Simulation summary

At the rev-vdW-DF2 level, the band of the Si-O stretch of OH bonded to Hf and Si (one mode per cell) at the reacting site before the step O-HfCl3* + NH3 → O-HfCl2(NH2)* + HCl (earlier: HfCl4 binds at O-H and loses Cl as HCl) on α-cristobalite SiO<sub>2</sub>(101) slab bearing 4.9 single silanols (≡Si-OH) per square nanometer of surface (1.6 nm² surface cell) (remark: not checked against measurements; less sure, as it couples to atoms that were held) shows an infrared band strength per cell for out-of-plane polarisation of 40 km/mol.
At the optB88-vdW//rev-vdW-DF2 level, an adsorbed C<sub>2</sub>H<sub>5</sub> layer on ZrAl<sub>3</sub>(110) (D0₂₃ structure, Al-terminated) (supercell area of 1.47 nm²) (remark: not checked against measurements) shows an adsorbate formation energy averaged over the layer, 0.7 nm⁻², with chemical potentials set by CH<sub>4</sub>(g) and H<sub>2</sub>(g) of 0.89 eV, an adsorbate formation energy averaged over the layer, 2.0 nm⁻², with chemical potentials set by CH<sub>4</sub>(g) and H<sub>2</sub>(g) of 0.85 eV, an adsorbate formation energy averaged over the layer, 4.1 nm⁻², with chemical potentials set by CH<sub>4</sub>(g) and H<sub>2</sub>(g) of 0.89 eV, an adsorbate formation energy averaged over the layer, 4.8 nm⁻², with chemical potentials set by CH<sub>4</sub>(g) and H<sub>2</sub>(g) of 0.91 eV, an adsorbate formation energy averaged over the layer, 5.4 nm⁻², with chemical potentials set by CH<sub>4</sub>(g) and H<sub>2</sub>(g) of 0.98 eV and an adsorbate formation energy averaged over the layer, 6.1 nm⁻², with chemical potentials set by CH<sub>4</sub>(g) and H<sub>2</sub>(g) of 1.06 eV.
At the HSE06 ΔSCF level, a Si atom (bonded to 3 O at 1.61 to 1.62 Å and 1 N at 1.73 Å; 2.1 Å from the defect's centre; 1.7 Å into the amorphous SiO2 from the interface) at an N dangling bond (backed by two Si) with added F (charge 0; 2.1 Å into the amorphous SiO2 from the interface) in a stack of nitrided SiO<sub>2</sub>/Si(001) (remark: atoms' shifts narrowly missed their lab check; one small model of the interface; the frozen core made Si's shifts 12% too large in test molecules; includes this model's interface dipole) shows a binding-energy shift of the Si 2p photoemission line from its mean position in the defect-free Si interior of 3.57 eV.
At the PBEsol + non-self-consistent spin-orbit coupling on rescaled r2SCAN geometries level, a free-standing 0.87 nm thick (110) film of Ru2Al3 [I4/mmm] (4 atomic layers, 300 K, current along [1-10]) (remark: not checked against measurements) shows a width-normalised ballistic conductance for a chemical potential shift of -0.2 eV of 7.56 G₀/nm, a width-normalised ballistic conductance for a chemical potential shift of -0.1 eV of 6.61 G₀/nm, a width-normalised ballistic conductance for a chemical potential shift of +0.1 eV of 4.99 G₀/nm and a width-normalised ballistic conductance for a chemical potential shift of +0.2 eV of 4.55 G₀/nm.
At the rev-vdW-DF2 with HSE06 band edges level, phosphorus incorporated on the selenium sublattice in paraguanajuatite (Bi<sub>2</sub>Se<sub>3</sub>) (6c site, 3 bismuth neighbours, average distance 2.85 Å, chemical potentials fixed at the pure-element values) (remark: not checked against measurements) shows a formation energy ΔE<sub>f</sub> with the Fermi level at the center of the bandgap of 1.43 eV and a ground-state defect charge for E<sub>F</sub> − E<sub>V</sub> = E<sub>g</sub>/2 of -1 e.
According to PBE0-D3(BJ) on r2SCAN+rVV10 geometries, the reaction Al-N + H2S → Al-SH + H-N of one molecule with one Al-N bond in amorphous-phase AlN (single typical site: bond length 1.87 Å, Al under attack with 4 N neighbors, departing N with 3 Al neighbors and angles to the bond of 110° and 114°) (remark: a learned potential made the glass; the molecule falls apart with no barrier; the attacked bond doesn't fully break) has a theoretical zone-centre energy gap of the cell at the product geometry of 3.78 eV.
At the r2SCAN+rVV10//rev-vdW-DF2 level, the reaction Ti(N(CH3)2)2Cl2* + SiCl3* → Ti(N(CH3)2)2Cl* + SiCl4* on Si-terminated C49-TiSi2(021) (axes a < c < b) (remark: the same calculation in rev-vdW-DF2 missed its lab check; further bonds break past the saddle) shows an E<sub>TS</sub> − E<sub>IS</sub>, with the reactants adsorbed separately as the initial state of 1.48 eV.
According to DD-r2SCAN, nickel at an interstitial site paired with substitutional gallium in diamond cubic Si (minimum-energy configuration at every charge state) has a (−/0) acceptor level above the valence band of 0.56 eV, a ∂(ε(0/-1) − E<sub>VBM</sub>)/∂P of -18 meV/GPa and a pressure dependence of the (0/-1) level depth below E<sub>C</sub>, d(E<sub>C</sub> − E<sub>T</sub>)/dP of 1 meV/GPa.
According to DFT-HSE06, titanium incorporated on the hafnium sublattice paired with aluminum incorporated on the hafnium sublattice in ordered Hf<sub>0.5</sub>Zr<sub>0.5</sub>O<sub>2</sub> [Pc] (polar orthorhombic phase, Hf and Zr in alternate (001) planes, charge 0, spin 1/2, about C1 symmetry, nucleus: O with 1 Ti at 1.84 Å, 1 Zr at 2.26 Å and 1 Hf at 2.37 Å, 2.77 Å from the atom with the most spin) (remark: a lower, rearranged state exists) has a ¹⁷O HFC principal value A<sub>ii</sub> (lowest in magnitude) of -1.24 MHz, a ¹⁷O principal hyperfine coupling constant (middle by magnitude) of -1.42 MHz, a ¹⁷O principal hyperfine coupling constant (largest in magnitude) of -18.5 MHz and a core contribution to the ¹⁷O Fermi contact term of 4.80 MHz.
According to r2SCAN on HSE06 geometries, Ir on Zr's site in monoclinic ZrO2 [P21/c] (charge +1, spin 1, about C1 symmetry, nucleus: Ir with 6 O at 1.85 to 2.05 Å, part of the defect and with the most spin) (remark: the ground state is unsure) has a spin-up minus spin-down electron count in the atom's Voronoi cell of 1.183 electrons.
According to RPBE//rev-vdW-DF2, CH<sub>3</sub>CH<sub>2</sub>OH* → CH<sub>3</sub>CH<sub>2</sub>O* + H* on Mo(110) precovered with 5.3 I/nm² (supercell area of 1.12 nm²) (remark: the layer rearranges into a higher form than its reference, and a lower one may exist; any barrier to entering the layer is left out) has a saddle-point energy with respect to the gaseous reactant of 0.71 eV.
At the HSE06 (partly with r2SCAN force constants) + T-matrix and Boltzmann transport level, interstitial F in 4H-SiC [P63mc] (4H polytype, charge +1, no free-carrier scattering, 1e20 defects/cm³) (remark: the same calculation in r2SCAN missed its lab check on dopants that give free carriers; the defect's scattering is probably a little low; rough, as an atom is too loosely held to be harmonic) shows a mean defect-induced phonon scattering rate at 2 THz of 0.46 ns⁻¹, a mean defect-induced phonon scattering rate at 3 THz of 0.62 ns⁻¹, a mean defect-induced phonon scattering rate at 4 THz of 3.4 ns⁻¹, a mean defect-induced phonon scattering rate at 6 THz of 36 ns⁻¹, a mean defect-induced phonon scattering rate at 8 THz of 78 ns⁻¹ and a mean defect-induced phonon scattering rate at 12 THz of 64 ns⁻¹.
According to PBEsol (partly with r2SCAN force constants) + T-matrix and Boltzmann transport, a vacancy on Zn's site in ZnTe [F-43m] (charge -2, no free-carrier scattering, 1e20 defects/cm³) (remark: the same calculation in r2SCAN missed its lab check on dopants that give free carriers; the defect's scattering is probably a little low; a lower structure may have been missed; this charge state may not be the stable one) has a lattice thermal conductivity κ<sub>L</sub> at room temperature for a boundary mean free path of 20 nm of 2.19 W/m-K, a lattice thermal conductivity κ<sub>L</sub> at room temperature for a boundary mean free path of 100 nm of 3.98 W/m-K and a lattice thermal conductivity κ<sub>L</sub> at room temperature for a boundary mean free path of 1000 nm of 7.23 W/m-K.
At the DFT-r2SCAN level, a Ga atom (bonded to 4 O; 3.70 Å from the defect) at an O vacancy (charge 0; the missing O was bonded to 2 In and 1 Ga; nearest metals Ga at 1.5 Å, In at 1.7 Å, In at 2.2 Å, Ga at 3.3 Å and Ga at 3.5 Å) in amorphous 1:1:2 indium-gallium-zinc oxide (remark: such values missed their lab check; a learned potential made the glass) shows a ⁷¹Ga quadrupole coupling C_Q (eQV_zz/h) of -13.8 MHz and an EFG asymmetry parameter η of 0.85.
According to rev-vdW-DF2, an adatom of F on free-standing monolayer WSe2 (2H) under 4% biaxial tension (remark: not checked against measurements) has a binding energy of the free neutral atom to the sheet (positive if bound) of 1.95 eV.
According to rev-vdW-DF2, the band of the rock of NH2 bonded to Si (mixed with the bend of NH bonded to two Si; the lower in wavenumber of 2 such; one mode per cell) at the reacting site before the step N-MoF5* + N2H4 → N-MoF4(NHNH2)* + HF (earlier: MoF6 binds at N-H and loses F as HF; one surface proton had also moved) on β-Si<sub>3</sub>N<sub>4</sub>(0001) with 6.0 NH<sub>2</sub>/nm² and 6.0 NH/nm² (1.5 nm² surface cell) (remark: not checked against measurements) has an infrared band strength per cell for out-of-plane polarisation of 0.3 km/mol.